Simulation summary

Formula	Method	Remark	Adsorption energy relative to the free atom (negative = bound) [eV]
single copper adatom on copper (100) with chromium on a quarter of the top-layer lattice sites	r2SCAN+rVV10	this method missed its lab check on metal adatoms; the added element's arrangement is assumed	-3.427